Calculated properties

[r2SCAN + Boltzmann transport] C40 TaSi2(0001) with a flat, clean surface, (1×1) slab (remark: this method missed its lab check on pure metals): diffusivity of surface scattering, 1 - p (0 if perfectly specular) = 0.124, excess resistivity × film thickness per surface, thick-film limit, mean over current directions = 3.30 μΩ cm nm, (ρ − ρ_bulk)·t per surface of a thick film (current along the lower-ρ of two perpendicular surface axes) = 3.05 μΩ cm nm, excess resistivity–thickness product per surface of a thick film for transport along the more resistive of two orthogonal surface directions = 3.54 μΩ cm nm, surface diffuseness 1 − p of the unrelaxed structure (0 = fully specular) = 0.113, fully diffuse value of one surface's contribution to (ρ − ρ_0)d in a thick film = 26.53 μΩ cm nm
[r2SCAN + Boltzmann transport] CsCl-type IrAl(110) roughened by a two-layer-high mound of about one monolayer of its own atoms, cell cross-section parallel to the surface: 101 Å² (remark: this method missed its lab check on pure metals; a wider cell would probably scatter more): diffusivity of surface scattering, 1 - p (0 if perfectly specular) = 0.422, excess resistivity × film thickness per surface, thick-film limit, mean over current directions = 18.32 μΩ cm nm, one surface's contribution to (ρ − ρ_0)d in a thick film with current along [001] = 13.00 μΩ cm nm, one surface's contribution to (ρ − ρ_0)d in a thick film with current along [1-10] = 23.46 μΩ cm nm
[PBEsol + SOC + Boltzmann transport] Al2O3/Ir(111) interface with fcc Ir and a thin melt-quenched Al2O3 layer, 49×10¹⁴ atoms/cm² in the layer, 2-sample average, 102 Å² lateral cell (remark: the same calculation in r2SCAN missed its lab check; a learned potential made the layer): diffusivity of surface scattering, 1 - p (0 if perfectly specular) = 0.790, surface-scattering contribution to the resistivity–thickness product per surface, thick-film limit = 4.92 μΩ cm nm
[PBEsol + Boltzmann transport] single Ti atom adsorbed on the bcc Mo(110) surface in each periodic cell, cell cross-section parallel to the surface: 112 Å² (remark: the same calculation in r2SCAN missed its lab check): diffusivity of surface scattering, 1 - p (0 if perfectly specular) = 0.435, excess resistivity × film thickness per surface, thick-film limit, mean over current directions = 4.46 μΩ cm nm, one surface's contribution to (ρ − ρ_0)d in a thick film with current along [001] = 4.99 μΩ cm nm, one surface's contribution to (ρ − ρ_0)d in a thick film with current along [1-10] = 3.93 μΩ cm nm, diffuse surface scattering cross section per defect = 36.7 Å², Δ(ρd) at 1 defect/nm², relative to the clean surface = 3.77 μΩ cm nm
[LAK + Boltzmann transport] CsCl-type RhAl(110) with 8.0 O atoms per nm², deposited at random and annealed, mean of 2 samples, 100 Å² surface cell (remark: the same calculation in r2SCAN missed its lab check on pure metals; a wider cell would probably scatter more): diffusivity of surface scattering, 1 - p (0 if perfectly specular) = 0.507, excess resistivity × film thickness per surface, thick-film limit, mean over current directions = 14.84 μΩ cm nm, one surface's contribution to (ρ − ρ_0)d in a thick film with current along [001] = 18.24 μΩ cm nm, one surface's contribution to (ρ − ρ_0)d in a thick film with current along [1-10] = 11.55 μΩ cm nm
[PBEsol + Boltzmann transport] TaN/Rh(111) interface with fcc Rh and a thin melt-quenched TaN layer, 44×10¹⁴ atoms/cm² in the layer, 2-sample average, 100 Å² lateral cell (remark: the same calculation in r2SCAN missed its lab check; a learned potential made the layer): diffusivity of surface scattering, 1 - p (0 if perfectly specular) = 0.846, surface-scattering contribution to the resistivity–thickness product per surface, thick-film limit = 4.42 μΩ cm nm
[LAK + Boltzmann transport] thin melt-and-quench SiOCH overlayer on the (100) surface of bcc W, 53×10¹⁴ atoms/cm² in the layer, 2-sample average, 161 Å² lateral cell (remark: the same calculation in r2SCAN missed its lab check; a learned potential made the layer; the bare face reconstructs in this cell; a lower electronic state was found but not used): diffusivity of surface scattering, 1 - p (0 if perfectly specular) = 0.835, surface-scattering contribution to the resistivity–thickness product per surface, thick-film limit = 19.13 μΩ cm nm
[PBEsol + Boltzmann transport] H-adsorbed NiAl(110) surface in the CsCl structure, 1 H atom per cell, cell cross-section parallel to the surface: 93 Å² (remark: the same calculation in r2SCAN missed its lab check on pure metals): diffusivity of surface scattering, 1 - p (0 if perfectly specular) = 0.295, excess resistivity × film thickness per surface, thick-film limit, mean over current directions = 4.07 μΩ cm nm, one surface's contribution to (ρ − ρ_0)d in a thick film with current along [001] = 3.56 μΩ cm nm, one surface's contribution to (ρ − ρ_0)d in a thick film with current along [1-10] = 4.56 μΩ cm nm, diffuse surface scattering cross section per defect = 9.6 Å², Δ(ρd) at 1 defect/nm², relative to the clean surface = 1.32 μΩ cm nm
[LAK + Boltzmann transport] fcc Rh(100) roughened by a half-monolayer strip of its own atoms between two straight steps, terraces ~13.4 Å wide, 72 Å² lateral cell (remark: the same calculation in r2SCAN missed its lab check): diffusivity of surface scattering, 1 - p (0 if perfectly specular) = 0.647, excess resistivity × film thickness per surface, thick-film limit, mean over current directions = 4.27 μΩ cm nm, thickness times the resistivity added by one surface of a thick film, for [011] current running along the steps = 3.56 μΩ cm nm, surface-scattering resistivity × thickness per surface of a thick film, for transport across the steps along [01-1] = 5.00 μΩ cm nm
[PBEsol + SOC + Boltzmann transport] CsCl-type IrAl(110) under a thin melt-quenched SiO2 layer deposited with about 4 extra O atoms per nm², 41×10¹⁴ atoms/cm² in the layer, 2-sample average, 101 Å² lateral cell (remark: the same calculation in r2SCAN missed its lab check on pure metals; a learned potential made the layer; a wider cell would probably scatter more): diffusivity of surface scattering, 1 - p (0 if perfectly specular) = 0.400, excess resistivity × film thickness per surface, thick-film limit, mean over current directions = 17.34 μΩ cm nm, one surface's contribution to (ρ − ρ_0)d in a thick film with current along [001] = 13.37 μΩ cm nm, one surface's contribution to (ρ − ρ_0)d in a thick film with current along [1-10] = 21.18 μΩ cm nm
[PBEsol + Boltzmann transport] hcp-Ru(11-20) slab with one Ti atom adsorbed per supercell, cell cross-section parallel to the surface: 80 Å² (remark: the same calculation in r2SCAN missed its lab check): diffusivity of surface scattering, 1 - p (0 if perfectly specular) = 0.710, excess resistivity × film thickness per surface, thick-film limit, mean over current directions = 5.49 μΩ cm nm, one surface's contribution to (ρ − ρ_0)d in a thick film with current along [0001] = 3.02 μΩ cm nm, one surface's contribution to (ρ − ρ_0)d in a thick film with current along [1-100] = 7.97 μΩ cm nm, diffuse surface scattering cross section per defect = 7.4 Å², Δ(ρd) at 1 defect/nm², relative to the clean surface = 0.57 μΩ cm nm
[r2SCAN + Boltzmann transport] Si-terminated fluorite-type CoSi2(100) with one H adatom per surface cell, cell cross-section parallel to the surface: 113 Å² (remark: this method missed its lab check on pure metals; the bare face reconstructs in this cell): diffusivity of surface scattering, 1 - p (0 if perfectly specular) = 0.546, surface-scattering contribution to the resistivity–thickness product per surface, thick-film limit = 8.94 μΩ cm nm, diffuse surface scattering cross section per defect = -9.9 Å², Δ(ρd) at 1 defect/nm², relative to the clean surface = -1.62 μΩ cm nm
[r2SCAN + Boltzmann transport] fcc Rh(110) under a thin melt-quenched Al2O3 layer, layer of 49 atoms per nm², mean of 2 samples, 123 Å² surface cell (remark: this method missed its lab check; a learned potential made the layer): diffusivity of surface scattering, 1 - p (0 if perfectly specular) = 0.746, excess resistivity × film thickness per surface, thick-film limit, mean over current directions = 4.46 μΩ cm nm, one surface's contribution to (ρ − ρ_0)d in a thick film with current along [1-10] = 3.44 μΩ cm nm, one surface's contribution to (ρ − ρ_0)d in a thick film with current along [001] = 5.48 μΩ cm nm
[r2SCAN + Boltzmann transport] I4/mmm Pt2Si(112) with 14.6 O atoms per nm², deposited at random and annealed, mean of 2 samples, 137 Å² surface cell (remark: this method missed its lab check on pure metals): diffusivity of surface scattering, 1 - p (0 if perfectly specular) = 0.873, excess resistivity × film thickness per surface, thick-film limit, mean over current directions = 26.19 μΩ cm nm, one surface's contribution to (ρ − ρ_0)d in a thick film with current along [11-1] = 23.97 μΩ cm nm, one surface's contribution to (ρ − ρ_0)d in a thick film with current along [1-10] = 28.32 μΩ cm nm
[PBEsol + SOC + Boltzmann transport] bcc W(110) with one adsorbed S atom per cell, 114 Å² surface cell (remark: the same calculation in r2SCAN missed its lab check): diffusivity of surface scattering, 1 - p (0 if perfectly specular) = 0.220, excess resistivity × film thickness per surface, thick-film limit, mean over current directions = 3.47 μΩ cm nm, one surface's contribution to (ρ − ρ_0)d in a thick film with current along [001] = 3.51 μΩ cm nm, one surface's contribution to (ρ − ρ_0)d in a thick film with current along [1-10] = 3.43 μΩ cm nm, diffuse surface scattering cross section per defect = 17.4 Å², Δ(ρd) at 1 defect/nm², relative to the clean surface = 2.74 μΩ cm nm
[r2SCAN + Boltzmann transport] atomic chlorine on the aluminum-terminated (001) facet of the CuAl2 θ phase (one adatom per cell), cell cross-section parallel to the surface: 144 Å² (remark: this method missed its lab check on pure metals): diffusivity of surface scattering, 1 - p (0 if perfectly specular) = 0.266, surface-scattering contribution to the resistivity–thickness product per surface, thick-film limit = 5.30 μΩ cm nm, diffuse surface scattering cross section per defect = 12.0 Å², Δ(ρd) at 1 defect/nm², relative to the clean surface = 2.38 μΩ cm nm
[PBEsol + Boltzmann transport] MnP-type PdSi(010) with 8.0 O atoms/nm², randomly deposited and annealed, mean of 2 realizations, slab cross-section 137 Å² (remark: the same calculation in r2SCAN missed its lab check on pure metals): diffusivity of surface scattering, 1 - p (0 if perfectly specular) = 0.898, excess resistivity × film thickness per surface, thick-film limit, mean over current directions = 20.99 μΩ cm nm, one surface's contribution to (ρ − ρ_0)d in a thick film with current along [100] = 15.22 μΩ cm nm, one surface's contribution to (ρ − ρ_0)d in a thick film with current along [001] = 26.82 μΩ cm nm
[r2SCAN + Boltzmann transport] CsCl-type ScAl(110) with 7.8 O atoms/nm², randomly deposited and annealed, mean of 2 realizations, slab cross-section 128 Å² (remark: this method missed its lab check on pure metals; the bare face reconstructs in this cell): diffusivity of surface scattering, 1 - p (0 if perfectly specular) = 0.544, excess resistivity × film thickness per surface, thick-film limit, mean over current directions = 20.50 μΩ cm nm, one surface's contribution to (ρ − ρ_0)d in a thick film with current along [001] = 20.17 μΩ cm nm, one surface's contribution to (ρ − ρ_0)d in a thick film with current along [1-10] = 20.82 μΩ cm nm
[LAK + Boltzmann transport] fluorite AuAl2(110) with one adsorbed F atom per cell, 153 Å² surface cell (remark: the same calculation in r2SCAN missed its lab check on pure metals; the bare face reconstructs in this cell): diffusivity of surface scattering, 1 - p (0 if perfectly specular) = 0.395, excess resistivity × film thickness per surface, thick-film limit, mean over current directions = 7.02 μΩ cm nm, one surface's contribution to (ρ − ρ_0)d in a thick film with current along [1-10] = 5.38 μΩ cm nm, one surface's contribution to (ρ − ρ_0)d in a thick film with current along [001] = 8.66 μΩ cm nm, diffuse surface scattering cross section per defect = 17.5 Å², Δ(ρd) at 1 defect/nm², relative to the clean surface = 3.11 μΩ cm nm
[LAK + Boltzmann transport] fcc Ir(111) with one adsorbed Al atom per cell, 102 Å² surface cell (remark: the same calculation in r2SCAN missed its lab check): diffusivity of surface scattering, 1 - p (0 if perfectly specular) = 0.670, surface-scattering contribution to the resistivity–thickness product per surface, thick-film limit = 3.96 μΩ cm nm, diffuse surface scattering cross section per defect = 19.6 Å², Δ(ρd) at 1 defect/nm², relative to the clean surface = 1.16 μΩ cm nm
[LAK + Boltzmann transport] thin melt-and-quench TaN overlayer on the (211) surface of bcc Mo, 44×10¹⁴ atoms/cm² in the layer, 2-sample average, 146 Å² lateral cell (remark: the same calculation in r2SCAN missed its lab check; a learned potential made the layer): diffusivity of surface scattering, 1 - p (0 if perfectly specular) = 0.763, excess resistivity × film thickness per surface, thick-film limit, mean over current directions = 9.05 μΩ cm nm, one surface's contribution to (ρ − ρ_0)d in a thick film with current along [1-1-1] = 8.15 μΩ cm nm, one surface's contribution to (ρ − ρ_0)d in a thick film with current along [01-1] = 9.95 μΩ cm nm
[LAK + Boltzmann transport] Al-terminated CsCl-type RuAl(100) with one adsorbed F atom per cell, 142 Å² surface cell (remark: the same calculation in r2SCAN missed its lab check on pure metals; a wider cell would probably scatter more): diffusivity of surface scattering, 1 - p (0 if perfectly specular) = 0.022, surface-scattering contribution to the resistivity–thickness product per surface, thick-film limit = 0.18 μΩ cm nm, diffuse surface scattering cross section per defect = 1.2 Å², Δ(ρd) at 1 defect/nm², relative to the clean surface = 0.10 μΩ cm nm
[LAK + Boltzmann transport] Al/Ni-terminated D513 Ni2Al3(10-10) with a flat, clean surface, termination whose top layer sits 1.16 Å above the next (Al/Ni) layer, primitive surface unit cell (remark: the same calculation in r2SCAN missed its lab check on pure metals): diffusivity of surface scattering, 1 - p (0 if perfectly specular) = 0.143, excess resistivity × film thickness per surface, thick-film limit, mean over current directions = 4.61 μΩ cm nm, one surface's contribution to (ρ − ρ_0)d in a thick film with current along [1-210] = 2.17 μΩ cm nm, one surface's contribution to (ρ − ρ_0)d in a thick film with current along [0001] = 7.05 μΩ cm nm, surface diffuseness 1 − p of the unrelaxed structure (0 = fully specular) = 0.157, fully diffuse value of one surface's contribution to (ρ − ρ_0)d in a thick film = 32.17 μΩ cm nm
[r2SCAN + Boltzmann transport] L12 Al3Lu(111) under a thin melt-quenched Al2O3 layer, 50×10¹⁴ atoms/cm² in the layer, 2-sample average, 120 Å² lateral cell (remark: this method missed its lab check on pure metals; a learned potential made the layer): diffusivity of surface scattering, 1 - p (0 if perfectly specular) = 0.870, surface-scattering contribution to the resistivity–thickness product per surface, thick-film limit = 19.11 μΩ cm nm
[PBEsol + Boltzmann transport] fcc Cu(111) roughened by 0.5 monolayer of its own atoms on random lattice sites, mean of 2 samples, 89 Å² surface cell (remark: the same calculation in r2SCAN missed its lab check): diffusivity of surface scattering, 1 - p (0 if perfectly specular) = 0.563, surface-scattering contribution to the resistivity–thickness product per surface, thick-film limit = 6.51 μΩ cm nm
[r2SCAN + Boltzmann transport] L12 Al3Li(111) under a thin melt-quenched Al2O3 layer, layer of 50 atoms per nm², mean of 2 samples, 111 Å² surface cell (remark: this method missed its lab check on pure metals; a learned potential made the layer): diffusivity of surface scattering, 1 - p (0 if perfectly specular) = 0.885, surface-scattering contribution to the resistivity–thickness product per surface, thick-film limit = 12.81 μΩ cm nm
[PBEsol + Boltzmann transport] P21/m AuAl(010) with one adsorbed Cl atom per cell, 160 Å² surface cell, cell with β = 92° (remark: the same calculation in r2SCAN missed its lab check on pure metals; a wider cell would probably scatter more): diffusivity of surface scattering, 1 - p (0 if perfectly specular) = 0.276, excess resistivity × film thickness per surface, thick-film limit, mean over current directions = 5.53 μΩ cm nm, one surface's contribution to (ρ − ρ_0)d in a thick film with current along [100] = 7.38 μΩ cm nm, added resistivity times thickness per surface of a thick film (current perpendicular to [100]) = 3.68 μΩ cm nm, diffuse surface scattering cross section per defect = 8.4 Å², Δ(ρd) at 1 defect/nm², relative to the clean surface = 1.69 μΩ cm nm
[LAK + Boltzmann transport] fcc Al(111) under a thin melt-quenched SiO2 layer deposited with about 4 extra O atoms per nm², 42×10¹⁴ atoms/cm² in the layer, 2-sample average, 111 Å² lateral cell (remark: the same calculation in r2SCAN missed its lab check; a learned potential made the layer): diffusivity of surface scattering, 1 - p (0 if perfectly specular) = 0.879, surface-scattering contribution to the resistivity–thickness product per surface, thick-film limit = 8.50 μΩ cm nm
[PBEsol + Boltzmann transport] I4/mmm Al4Ca(100) with a flat, clean surface, (1×1) slab (remark: the same calculation in r2SCAN missed its lab check on pure metals): diffusivity of surface scattering, 1 - p (0 if perfectly specular) = 0.275, excess resistivity × film thickness per surface, thick-film limit, mean over current directions = 14.12 μΩ cm nm, one surface's contribution to (ρ − ρ_0)d in a thick film with current along [010] = 7.92 μΩ cm nm, one surface's contribution to (ρ − ρ_0)d in a thick film with current along [001] = 20.33 μΩ cm nm, surface diffuseness 1 − p of the unrelaxed structure (0 = fully specular) = 0.252, fully diffuse value of one surface's contribution to (ρ − ρ_0)d in a thick film = 51.27 μΩ cm nm
[PBEsol + Boltzmann transport] Si-terminated fluorite CoSi2(111) under a thin melt-quenched TaN layer, layer of 44 atoms per nm², mean of 2 samples, cut with its top layer 0.77 Å above the next (Co) layer, 147 Å² surface cell (remark: the same calculation in r2SCAN missed its lab check on pure metals; a learned potential made the layer): diffusivity of surface scattering, 1 - p (0 if perfectly specular) = 0.761, surface-scattering contribution to the resistivity–thickness product per surface, thick-film limit = 14.14 μΩ cm nm
[r2SCAN + Boltzmann transport] NiSi(100)-Si (MnP prototype), flat clean surface, as-cut d_12 = 0.73 Å, second layer (Si), 1x1 surface unit cell (remark: this method missed its lab check on pure metals): diffusivity of surface scattering, 1 - p (0 if perfectly specular) = 0.327, excess resistivity × film thickness per surface, thick-film limit, mean over current directions = 7.78 μΩ cm nm, one surface's contribution to (ρ − ρ_0)d in a thick film with current along [010] = 9.91 μΩ cm nm, one surface's contribution to (ρ − ρ_0)d in a thick film with current along [001] = 5.67 μΩ cm nm, surface diffuseness 1 − p of the unrelaxed structure (0 = fully specular) = 0.446, fully diffuse value of one surface's contribution to (ρ − ρ_0)d in a thick film = 23.83 μΩ cm nm
[PBEsol + Boltzmann transport] thin Ru layer, melted and quenched, on top of an fcc-Ir(111) surface, 31×10¹⁴ atoms/cm² in the layer, 2-sample average, 102 Å² lateral cell (remark: the same calculation in r2SCAN missed its lab check; a learned potential made the layer; so thin a layer can crystallize, which makes the result depend on the cell): diffusivity of surface scattering, 1 - p (0 if perfectly specular) = 0.508, surface-scattering contribution to the resistivity–thickness product per surface, thick-film limit = 2.98 μΩ cm nm